Co₁₂Lu₂As₇ (space group P6̄) by DFT-PBE -> maximum local spin moment 0.930 μB
Ni3Cd3Se4 (space group Pm), on the lattice of Ni3Cd3Te4 by DFT (LDA) -> DOS near E_F (about ±0.2 eV) 0.608 states/eV per atom
K₅ClBr₄ (space group I4/mmm) by SevenNet-l3i5 (machine-learned potential) (remark: without LO-TO splitting) -> ω_max(Γ) 148 1/cm
ZrHfO₄ (space group P4̄m2), (100)-plane biaxial strain: -1.5% by DFT-PBEsol -> strain energy E_s 4.833 meV/atom, mean biaxial stress (tension positive) -4.849 GPa
Zn₃Pb₂MgS₆ (space group P4/mmm), at the lattice parameters of MgPb₂Sn₃S₆ by DFT-PBE (remark: doubtful) -> DOS near E_F (about ±0.4 eV) 0.192 states/eV per atom
Cd₂SeTe (space group R3m), (0001)-plane biaxial strain: +2% by DFT-PBE -> average volume per atom 34 A^3/atom
cubic ZrPbO₃ (space group Pm3̄m) by DFT-PBE -> density 7.835 g/cm^3, mean nearest-neighbour (NN) spacing 2.267 Å, lattice parameter a 4.187 Å, average Zr-site bond length (6 nearest neighbors) 2.094 Å; vs measured: density 7.9826 g/cm³ (cubic perovskite, 520 K, X-ray density from lattice constant), a = 4.15 Å (cubic, 573 K)
ZrPbSc₂O₆ (space group Pmn2₁) by DFT-HSE06 -> computed minimum direct band gap 4.335 eV